Calculations on Cu4In2Sn (space group R-3m, rhombohedral) (at 6 GPa) with TASK yield a density of states within about 0.2 eV of the Fermi level of 0.301 states/eV per atom.

With SOGGA, we obtain for Ti5AgIn4 (space group P4/mmm, tetragonal) a volume of 17.9 Å³/atom.

Calculations on Na2InBS4 (space group I-4) with optPBE-vdW yield a formation energy of -0.91 eV/atom.

With r²SCAN, we obtain for CsCoZrF7 (space group Cmcm, orthorhombic) a largest spin moment on one atom of 2.770 μB.

With rev-vdW-DF2, we obtain for TiZr2Se3Te2S (space group Cm) (on the lattice of HfZr2Se3Te2S) a density of states within about 0.2 eV of the Fermi level of 0.268 states/eV per atom.

With LDA, we obtain for Co2FePd (space group P4/nmm, tetragonal) (remark: without LO-TO splitting) a highest zone-center phonon of 282 cm-1.

With r²SCAN, we obtain for Cu2GaAlO2Se2 (space group C2) a density of states within about 0.2 eV of the Fermi level of 0.029 states/eV per atom.

With BEEF-vdW, we obtain for C16H28N2S2Zn (space group C2) a calculated smallest direct gap of 2.297 eV.

Calculations on Fe2IrRh3Pt3 (space group Cm, monoclinic) (+1.5% biaxial strain in the (010) plane) with HSE06 (remark: not the ground state) yield a calculated band gap of 0.00 eV.

Calculations on VSi4C5 (space group R3m, rhombohedral) with PBEsol yield a density of states within about 0.2 eV of the Fermi level of 0.188 states/eV per atom, a spin polarisation near the Fermi level of 32.97 % and a largest spin moment on one atom of 0.727 μB.

Calculations on ZrPt4S7Se3 (space group P3m1, trigonal) with r2SCAN+rVV10 (remark: doubtful: the gap is so narrow that the bands may be crossed or inverted) yield a calculated band gap of 0.06 eV.

With r²SCAN, we obtain for CuAu-ordered InAlAs2 (space group P-4m2) (at 2 GPa) a volume of 24.8 Å³/atom.